Simulation summary

Task: estimate the DFT-r2SCAN result for the 17 O atoms (those within 4 Å of the defect) at an O vacancy holding two H (charge 0; as two H on metals; the missing O was bonded to 3 In; nearest metals In at 1.9 Å, In at 2.2 Å, In at 2.3 Å, Zn at 2.9 Å and Zn at 3.2 Å) in amorphous oxide with a metal composition of In:Ga:Zn = 4:2:3 (remark: not checked against measurements; a learned potential made the glass).
Answer: average initial-state O 1s core-level binding energy shift relative to the same atoms in the defect-free structure -0.05 eV

Q: What does DFT-r2SCAN give for the 12 O atoms (those within 4 Å of the defect) at an O vacancy (charge +2; the missing O was bonded to 2 In and 1 Ga; nearest metals In at 2.3 Å, In at 2.5 Å, Ga at 3.0 Å, In at 3.2 Å and Ga at 3.4 Å) in a-InGaZnO4 (remark: not checked against measurements; a learned potential made the glass; without the cell's charged background, about 0.2 eV higher per unit of positive charge)?
A: The average initial-state O 1s core-level binding energy shift relative to the same atoms in the defect-free structure is 0.29 eV.

Task: estimate the DFT-r2SCAN result for the 11 O atoms (those within 4 Å of the defect) at interstitial H (charge -1; as H on metal; nearest metals In at 1.7 Å, Ga at 2.5 Å, Ga at 2.6 Å, Ga at 3.3 Å and Ga at 3.3 Å) in amorphous oxide with a metal composition of In:Ga:Zn = 2:2:1 (remark: not checked against measurements; a learned potential made the glass; the structure isn't a minimum in HSE06; usually not the lowest form at this charge; without the cell's charged background, about 0.2 eV higher per unit of positive charge).
Answer: average initial-state O 1s core-level binding energy shift relative to the same atoms in the defect-free structure -0.23 eV

Q: What does DFT-r2SCAN give for the 12 O atoms (those within 4 Å of the defect) at an O vacancy (charge +2; the missing O was bonded to 2 In and 2 Zn; nearest metals Zn at 2.3 Å, In at 2.6 Å, Zn at 2.8 Å, In at 2.8 Å and Ga at 3.1 Å) in amorphous oxide with a metal composition of In:Ga:Zn = 5:1:3 (remark: not checked against measurements; a learned potential made the glass; includes a lasting rearrangement of the glass; without the cell's charged background, about 0.2 eV higher per unit of positive charge)?
A: The average initial-state O 1s core-level binding energy shift relative to the same atoms in the defect-free structure is 0.16 eV.

Q: What does DFT-r2SCAN give for the 14 O atoms (those within 4 Å of the defect) at an O vacancy holding one H (charge +1; as H on metal; the missing O was bonded to 3 In and 1 Zn; nearest metals In at 1.9 Å, In at 2.2 Å, In at 2.3 Å, Ga at 3.5 Å and Zn at 3.5 Å) in amorphous oxide with a metal composition of In:Ga:Zn = 2:1:1 (remark: not checked against measurements; a learned potential made the glass; includes a lasting rearrangement of the glass; without the cell's charged background, about 0.2 eV higher per unit of positive charge)?
A: The average initial-state O 1s core-level binding energy shift relative to the same atoms in the defect-free structure is 0.10 eV.

Q: What does DFT-r2SCAN give for the 12 non-hydroxyl O atoms (those within 4 Å of the defect) at interstitial H (charge +1; as a hydroxyl; nearest metals Zn at 2.4 Å, Zn at 2.5 Å, Zn at 2.5 Å, Zn at 2.6 Å and Ga at 2.8 Å) in amorphous In-Ga-Zn oxide (In:Ga:Zn = 1:3:6) (remark: not checked against measurements; a learned potential made the glass; without the cell's charged background, about 0.2 eV higher per unit of positive charge)?
A: The average initial-state O 1s core-level binding energy shift relative to the same atoms in the defect-free structure is 0.13 eV.

Q: What does DFT-r2SCAN give for the 14 non-hydroxyl O atoms (those within 4 Å of the defect) at interstitial H (charge -1; as a hydroxyl; nearest metals Zn at 2.3 Å, In at 2.6 Å, Ga at 2.7 Å, In at 2.8 Å and Ga at 2.8 Å) in amorphous oxide with a metal composition of In:Ga:Zn = 1:1:4 (remark: not checked against measurements; a learned potential made the glass; it may ionize in a larger cell; metals trap two of the electrons, and in HSE06 such forms are almost never as stable as charge +1; without the cell's charged background, about 0.2 eV higher per unit of positive charge)?
A: The average initial-state O 1s core-level binding energy shift relative to the same atoms in the defect-free structure is -0.05 eV.

Q: What does DFT-r2SCAN give for the 12 O atoms (those within 4 Å of the defect) at an O vacancy holding one H (charge -1; as H on metal; the missing O was bonded to 1 In, 1 Ga and 1 Zn; nearest metals Ga at 1.7 Å, In at 2.1 Å, Zn at 2.5 Å, Ga at 2.9 Å and Ga at 3.1 Å) in amorphous In-Ga-Zn oxide (In:Ga:Zn = 1:2:1) (remark: not checked against measurements; a learned potential made the glass; it may ionize in a larger cell; metals trap two of the electrons, and in HSE06 such forms are almost never as stable as charge +1; without the cell's charged background, about 0.2 eV higher per unit of positive charge)?
A: The average initial-state O 1s core-level binding energy shift relative to the same atoms in the defect-free structure is 0.08 eV.

Q: What does DFT-r2SCAN give for the 12 O atoms (those within 4 Å of the defect) at an O vacancy (charge +2; the missing O was bonded to 4 Ga; nearest metals Ga at 1.9 Å, Ga at 2.1 Å, Ga at 2.4 Å, Ga at 2.6 Å and Ga at 3.1 Å) in a-Ga2O3 (remark: not checked against measurements; a learned potential made the glass; without the cell's charged background, about 0.2 eV higher per unit of positive charge)?
A: The average initial-state O 1s core-level binding energy shift relative to the same atoms in the defect-free structure is 0.35 eV.

Task: estimate the DFT-r2SCAN result for the 13 O atoms (those within 4 Å of the defect) at an O vacancy (charge 0; the missing O was bonded to 2 In and 2 Zn; nearest metals In at 2.0 Å, Zn at 2.0 Å, Zn at 2.1 Å, In at 2.4 Å and Zn at 3.4 Å) in amorphous In-Zn-O with In:Zn = 1:2 (remark: not checked against measurements; a learned potential made the glass; it may ionize in a larger cell).
Answer: average initial-state O 1s core-level binding energy shift relative to the same atoms in the defect-free structure 0.16 eV

Q: What does DFT-r2SCAN give for the 11 O atoms (those within 4 Å of the defect) at an O vacancy holding one H (charge +1; as H on metal; the missing O was bonded to 1 In, 1 Ga and 2 Zn; nearest metals Zn at 1.9 Å, In at 2.0 Å, Ga at 2.9 Å, Zn at 3.5 Å and Zn at 3.6 Å) in amorphous oxide with a metal composition of In:Ga:Zn = 5:1:6 (remark: not checked against measurements; a learned potential made the glass; includes a lasting rearrangement of the glass; without the cell's charged background, about 0.2 eV higher per unit of positive charge)?
A: The average initial-state O 1s core-level binding energy shift relative to the same atoms in the defect-free structure is 0.05 eV.

Q: What does DFT-r2SCAN give for the 12 O atoms (those within 4 Å of the defect) at an O vacancy (charge +2; the missing O was bonded to 2 In and 1 Ga; nearest metals Ga at 2.2 Å, In at 2.5 Å, In at 2.6 Å, Ga at 3.1 Å and In at 3.4 Å) in amorphous oxide with a metal composition of In:Ga:Zn = 1:4:1 (remark: not checked against measurements; a learned potential made the glass; without the cell's charged background, about 0.2 eV higher per unit of positive charge)?
A: The average initial-state O 1s core-level binding energy shift relative to the same atoms in the defect-free structure is 0.36 eV.

Q: What does PBEsol on r2SCAN geometries give for the model's 55 O atoms bonded to two Hf and two Zr in the orthorhombic Hf0.5Zr0.5O2 in a stack of o-phase Hf0.5Zr0.5O2 with W(001) top and bottom electrodes and 6.0 added O per nm² (remark: atoms' shifts narrowly missed their lab check; one small model of the interface; the stack has a lower, rebuilt form; the shift's zero is unsure by a few tenths of an eV)?
A: The mean initial-state O 1s binding-energy shift (relative to the mean line 3 to 5.5 Å from the metal in the orthorhombic Hf0.5Zr0.5O2) is 0.14 eV, the lowest initial-state O 1s binding-energy shift (relative to the mean line 3 to 5.5 Å from the metal in the orthorhombic Hf0.5Zr0.5O2) is -0.28 eV and the highest initial-state O 1s binding-energy shift (relative to the mean line 3 to 5.5 Å from the metal in the orthorhombic Hf0.5Zr0.5O2) is 0.55 eV.

Task: estimate the DFT-r2SCAN result for the 14 non-hydroxyl O atoms (those within 4 Å of the defect) at interstitial H (charge +1; as a hydroxyl; nearest metals Zn at 2.3 Å, In at 2.6 Å, In at 2.7 Å, In at 2.8 Å and In at 2.8 Å) in amorphous In-Zn oxide (In:Zn = 2:1) (remark: not checked against measurements; a learned potential made the glass; without the cell's charged background, about 0.2 eV higher per unit of positive charge).
Answer: average initial-state O 1s core-level binding energy shift relative to the same atoms in the defect-free structure 0.15 eV

Q: What does DFT-r2SCAN give for the 12 O atoms (those within 4 Å of the defect) at interstitial H (charge -1; as H on metal; nearest metals In at 1.7 Å, In at 2.0 Å, In at 3.0 Å, In at 3.1 Å and In at 3.1 Å) in a-In2O3 (remark: not checked against measurements; a learned potential made the glass; usually not the lowest form at this charge; includes a lasting rearrangement of the glass; without the cell's charged background, about 0.2 eV higher per unit of positive charge)?
A: The average initial-state O 1s core-level binding energy shift relative to the same atoms in the defect-free structure is -0.05 eV.

Task: estimate the PBEsol on HSE06 geometries result for the model's 3 O atoms bonded to one Hf, one La and one Si in the amorphous SiO2 on the channel's lower face in a stack of La-doped HfO2/SiO2 on Si(001) (remark: atoms' shifts narrowly missed their lab check; one small model of the interface; includes this model's interface dipole).
Answer: mean ΔE_B(O 1s) (initial state, relative to mean E_B inside amorphous SiO2 on the channel top surface) -0.56 eV, lowest initial-state O 1s binding energy relative to its average within the amorphous SiO2 film on the top face of the channel -1.09 eV and max ΔBE_initial(O 1s) vs. the interior average of a-SiO2 on the upper channel surface -0.10 eV

Q: What does DFT-r2SCAN give for the 10 O atoms (those within 4 Å of the defect) at an O vacancy (charge +2; the missing O was bonded to 1 Ga and 3 Zn; nearest metals Ga at 1.8 Å, Zn at 2.0 Å, Zn at 2.2 Å, Zn at 2.7 Å and In at 3.6 Å) in amorphous oxide with a metal composition of In:Ga:Zn = 2:1:2 (remark: not checked against measurements; a learned potential made the glass; without the cell's charged background, about 0.2 eV higher per unit of positive charge)?
A: The average initial-state O 1s core-level binding energy shift relative to the same atoms in the defect-free structure is 0.28 eV.

Q: What does DFT-r2SCAN give for the 13 O atoms (those within 4 Å of the defect) at an O vacancy (charge 0; the missing O was bonded to 2 In, 1 Ga and 1 Zn; nearest metals In at 1.8 Å, In at 1.9 Å, Ga at 2.2 Å, Zn at 2.5 Å and Ga at 3.6 Å) in amorphous oxide with a metal composition of In:Ga:Zn = 1:3:2 (remark: not checked against measurements; a learned potential made the glass)?
A: The average initial-state O 1s core-level binding energy shift relative to the same atoms in the defect-free structure is 0.00 eV.

Task: estimate the DFT-r2SCAN result for the 11 non-hydroxyl O atoms (those within 4 Å of the defect) at interstitial H (charge -1; as a hydroxyl; nearest metals In at 2.7 Å, In at 2.8 Å, In at 2.9 Å, In at 3.0 Å and Zn at 3.1 Å) in amorphous oxide with a metal composition of In:Ga:Zn = 3:1:1 (remark: not checked against measurements; a learned potential made the glass; metals trap two of the electrons, and in HSE06 such forms are almost never as stable as charge +1; includes a lasting rearrangement of the glass; without the cell's charged background, about 0.2 eV higher per unit of positive charge).
Answer: average initial-state O 1s core-level binding energy shift relative to the same atoms in the defect-free structure -0.06 eV

Task: estimate the DFT-r2SCAN result for the 96 O atoms in amorphous In-Ga-Zn oxide (In:Ga:Zn = 3:1:2) (defect-free, quenched sample 6) (remark: not checked against measurements; a learned potential made the glass).
Answer: average initial-state O 1s binding energy shift of the 5 atoms bonded to 2 In and 1 Ga, relative to the average over all O atoms -0.26 eV, initial-state ⟨ΔE_B⟩ for O 1s (7 sites coordinated by 2 In, 1 Ga and 1 Zn, relative to ⟨E_B⟩ of all O sites) 0.13 eV, average initial-state O 1s binding energy shift of the 4 atoms bonded to 2 In and 1 Zn, relative to the average over all O atoms -0.43 eV, average initial-state O 1s binding energy shift of the 13 atoms bonded to 2 In and 2 Zn, relative to the average over all O atoms 0.03 eV, site-averaged O 1s binding energy shift ΔE_B neglecting final-state effects for the 5 atoms with a first coordination shell of 3 In, relative to the overall O average -0.28 eV and average initial-state O 1s binding energy shift of the 8 atoms bonded to 3 In and 1 Ga, relative to the average over all O atoms 0.29 eV